Simulation summary

A neutral titanium monovacancy in a sheet of titanium selenide (TiSe2) (36-atom cell) was studied in DFT-PBEsol, where its thickness excluding van der Waals radii equals 3.128 Å, its mean radial displacement of the defect's first coordination shell (positive outward) equals 0.015 Å and its largest displacement of a host atom equals 0.075 Å.
Within DFT-PBEsol, a neutral Te-on-W antisite in a sheet of WTe2 (36-atom cell) is found to have a thickness excluding van der Waals radii of 4.389 Å, a mean radial displacement of the defect's first coordination shell (positive outward) of 0.254 Å and a largest displacement of a host atom of 0.549 Å.
Neutral antisite antimony on the bismuth sublattice in a sheet of BiSbTe3 (35-atom cell) was studied in DFT-PBE, where its thickness excluding van der Waals radii equals 7.496 Å, its mean radial displacement of the defect's first coordination shell (positive outward) equals -0.058 Å and its largest displacement of a host atom equals 0.102 Å.
Within DFT-PBE, a germanium-on-aluminum substitution in a sheet of AlPN2 (12.5% Ge) is found to have a thickness excluding van der Waals radii of 3.622 Å, a mean dopant-site bond length (CN = 3) of 1.895 Å and a change in the in-plane area per atom of 1.098 %.
A sheet of SiH (space group P-3m1, No. 164) (1 layer) was studied in r2SCAN+D3(BJ), where its thickness excluding van der Waals radii equals 3.706 Å and its a-axis length equals 3.854 Å.
Within DFT-PBE, a phosphorus-on-sulfur substitution in a sheet of MoSSe (12.5% P) is found to have a thickness excluding van der Waals radii of 3.377 Å, a mean dopant-site bond length (CN = 3) of 2.400 Å and a change in the in-plane area per atom of 0.834 %.
A (001) film of SrH2 (about 14 Å thick, with Br for the outermost H) was studied in DFT-PBEsol, where its thickness excluding van der Waals radii equals 14.90 Å and its distance from a substituent to the closest unsubstituted atom of the slab equals 2.943 Å.
Within DFT-PBEsol, a neutral selenium monovacancy (site 2 of 3) in a sheet of Mo3SSe3Te2 (27-atom cell) is found to have a thickness excluding van der Waals radii of 3.679 Å, a mean radial displacement of the defect's first coordination shell (positive outward) of -0.028 Å and a largest displacement of a host atom of 0.095 Å.
Within DFT-PBE, a phosphorus-on-tellurium substitution in a sheet of copper telluride (CuTe) (25% P) is found to have a thickness excluding van der Waals radii of 4.006 Å, a mean dopant-site bond length (CN = 4) of 2.404 Å and a change in the in-plane area per atom of -6.896 %.
Within DFT-PBE, a neutral sulfur monovacancy in a sheet of WSSe (36-atom cell) is found to have a thickness excluding van der Waals radii of 3.373 Å, a mean radial displacement of the defect's first coordination shell (positive outward) of -0.026 Å and a largest displacement of a host atom of 0.096 Å.
A neutral niobium monovacancy in a sheet of niobium sulfide (NbS2) (36-atom cell) was studied in DFT (LDA), where its thickness excluding van der Waals radii equals 3.060 Å, its mean radial displacement of the defect's first coordination shell (positive outward) equals -0.032 Å and its largest displacement of a host atom equals 0.111 Å.
Within DFT-PBE, a neutral gallium monovacancy in a sheet of gallium selenide (GaSe) (64-atom cell) is found to have a thickness excluding van der Waals radii of 5.154 Å, a mean radial displacement of the defect's first coordination shell (positive outward) of -0.284 Å and a largest displacement of a host atom of 1.313 Å.
A neutral zirconium monovacancy in a sheet of zirconium sulfide (ZrS2) (under -0.75% of biaxial strain in its plane, 36-atom cell) was studied in DFT-PBEsol, where its thickness excluding van der Waals radii equals 2.945 Å, its mean radial displacement of the defect's first coordination shell (positive outward) equals -0.129 Å and its largest displacement of a host atom equals 0.143 Å.
Within DFT-PBE, neutral antisite antimony on the sulfur sublattice (next to 2 Bi and 1 Sb) in a sheet of BiSb3S3Te3 (20-atom cell) is found to have a thickness excluding van der Waals radii of 7.614 Å, a mean radial displacement of the defect's first coordination shell (positive outward) of -0.083 Å and a largest displacement of a host atom of 0.438 Å.
A zirconium-on-hafnium substitution (10-fold site) in a sheet of ordered HfTe1.5S1.5 (under +1% of biaxial strain in its plane, 12.5% Zr) was studied in DFT-PBEsol, where its thickness excluding van der Waals radii equals 6.416 Å, its mean dopant-site bond length (CN = 2) equals 2.599 Å and its change in the in-plane area per atom equals 0.000 %.
A sheet of GeTiO3 (space group R-3, No. 148) (2 layers) was studied in r2SCAN+rVV10, where its thickness excluding van der Waals radii equals 10.56 Å.
Within DFT-PBE, a manganese-on-bismuth substitution in a sheet of BiSbSe3 (14.3% Mn) is found to have a thickness excluding van der Waals radii of 7.020 Å, a mean dopant-site bond length (CN = 6) of 2.646 Å and a change in the in-plane area per atom of -1.380 %.
Within DFT-PBEsol, neutral antisite hafnium on the zirconium sublattice in a sheet of Hf2ZrSeS5 (36-atom cell) is found to have a thickness excluding van der Waals radii of 3.062 Å, a mean radial displacement of the defect's first coordination shell (positive outward) of -0.017 Å and a largest displacement of a host atom of 0.023 Å.
Within rev-vdW-DF2, a neutral selenium monovacancy (site 3 of 4) in a sheet of GeSb2Se4 (28-atom cell) is found to have a thickness excluding van der Waals radii of 10.45 Å, a mean radial displacement of the defect's first coordination shell (positive outward) of -0.154 Å and a largest displacement of a host atom of 0.337 Å.
Within DFT-PBEsol, a neutral S vacancy in a sheet of HfS2 (36-atom cell) is found to have a thickness excluding van der Waals radii of 3.477 Å, a mean radial displacement of the defect's first coordination shell (positive outward) of 0.559 Å and a largest displacement of a host atom of 0.640 Å.
A neutral selenium monovacancy (3-fold site) in a sheet of bismuth selenide (Bi2Se3) (35-atom cell) was studied in DFT-PBE, where its thickness excluding van der Waals radii equals 7.005 Å, its mean radial displacement of the defect's first coordination shell (positive outward) equals -0.068 Å and its largest displacement of a host atom equals 0.123 Å.
A neutral Se-on-S antisite (site 3 of 3) in a sheet of W2S3Se (36-atom cell) was studied in DFT-PBEsol, where its thickness excluding van der Waals radii equals 3.481 Å, its mean radial displacement of the defect's first coordination shell (positive outward) equals 0.005 Å and its largest displacement of a host atom equals 0.045 Å.
Neutral antisite tellurium on the selenium sublattice in a sheet of Bi2Te2Se (under -1% of biaxial strain in its plane, 35-atom cell) was studied in DFT-PBEsol, where its thickness excluding van der Waals radii equals 7.398 Å, its mean radial displacement of the defect's first coordination shell (positive outward) equals 0.100 Å and its largest displacement of a host atom equals 0.103 Å.
Within DFT-PBE, neutral antisite nitrogen on the aluminum sublattice in a sheet of aluminum nitride (AlN) (32-atom cell) is found to have a thickness excluding van der Waals radii of 0.000 Å, a mean radial displacement of the defect's first coordination shell (positive outward) of -0.352 Å and a largest displacement of a host atom of 0.352 Å.
Within DFT-PBE, neutral antisite molybdenum on the selenium sublattice in a sheet of molybdenum selenide (MoSe2) (under -1% of biaxial strain in its plane, 36-atom cell) is found to have a thickness excluding van der Waals radii of 3.645 Å, a mean radial displacement of the defect's first coordination shell (positive outward) of 0.004 Å and a largest displacement of a host atom of 0.161 Å.
Within DFT-PBE, a neutral sulfur monovacancy (next to 1 Hf and 2 Zr) in a sheet of Hf2ZrS3Se3 (27-atom cell) is found to have a thickness excluding van der Waals radii of 3.367 Å, a mean radial displacement of the defect's first coordination shell (positive outward) of 0.340 Å and a largest displacement of a host atom of 0.345 Å.
Neutral antisite tellurium on the bismuth sublattice in a sheet of BiSbSeTe2 (20-atom cell) was studied in DFT-PBEsol, where its thickness excluding van der Waals radii equals 7.118 Å, its mean radial displacement of the defect's first coordination shell (positive outward) equals 0.027 Å and its largest displacement of a host atom equals 0.365 Å.
Within DFT-PBEsol, neutral antisite tellurium on the titanium sublattice in a sheet of TiSTe (under +3% of biaxial strain in its plane, 36-atom cell) is found to have a thickness excluding van der Waals radii of 3.116 Å, a mean radial displacement of the defect's first coordination shell (positive outward) of 0.167 Å and a largest displacement of a host atom of 0.298 Å.
Within DFT-PBEsol, a neutral chromium monovacancy (6-fold site) in a sheet of Cr3AlO4Cl4 (24-atom cell) is found to have a thickness excluding van der Waals radii of 4.972 Å, a mean radial displacement of the defect's first coordination shell (positive outward) of 0.131 Å and a largest displacement of a host atom of 0.233 Å.
Within DFT (r2SCAN), neutral antisite bismuth on the tellurium sublattice (site 4 of 4) in a sheet of Bi2InSbS2Te4 (20-atom cell) is found to have a thickness excluding van der Waals radii of 7.078 Å, a mean radial displacement of the defect's first coordination shell (positive outward) of -0.044 Å and a largest displacement of a host atom of 0.073 Å.
Within DFT-PBEsol, a neutral tin monovacancy (next to 2 S and 4 Se) in a sheet of SnSSe (27-atom cell) is found to have a thickness excluding van der Waals radii of 3.788 Å, a mean radial displacement of the defect's first coordination shell (positive outward) of -0.097 Å and a largest displacement of a host atom of 1.108 Å.
A neutral fluorine monovacancy in a sheet of SrBiTe2F (20-atom cell) was studied in DFT-PBEsol (remark: doubtful: the k-mesh, or the interpolation on it, may be too coarse), where its thickness excluding van der Waals radii equals 12.20 Å, its mean radial displacement of the defect's first coordination shell (positive outward) equals 0.155 Å and its largest displacement of a host atom equals 0.155 Å.